an extra Cl atom in amorphous TiSi, in one cell, at the highest saddle of the easiest endless path, with nearby atoms Ti 2.18, Ti 2.24, Ti 2.35 Å away
functional: r2SCAN meta-GGA
remark: a learned potential made the glass
Bader charge QB of chlorine: -0.89 e
approximate partial volume of Cl: 29.2 Å^3
largest single-atom displacement in the host matrix (species: Si): 1.47 Å

tetragonal P42/nmc ZrO2 with Ti substituting 12.5% of the cations, in-plane lattice fixed to the polar phase's (111) plane at -2% biaxial strain, most stable orientation of this phase, one Zr28Ti4O64 special quasirandom structure
functional: DFT (PBEsol)
remark: the same calculation in r2SCAN+rVV10 missed its lab check; the tetragonal cell is distorted, and is tetragonal only on average
energy above the polar Pca2_1 film: -15.2 meV per formula unit